Compound  Symmetry  System  Method  Remark  Result
trigonal Fe6Co5Ni  P-3m1  (10-10) surface, film thickness 6.9 Å  r2SCAN  -  electron work function 4.1 eV
tetragonal Pt3AuZn4  P4/mmm  (110) surface, film thickness 10.1 Å  HSE06  -  calculated bandgap energy 0.0 eV
orthorhombic NbNiAs  Pnma  -  PBEsol  -  formation energy from the elements -0.6 eV atom⁻¹
monoclinic Hf3PTe3  P21/m  -  r2SCAN+SOC  doubtful: it includes the strain energy of another functional's geometry  formation energy from the elements -1.1 eV atom⁻¹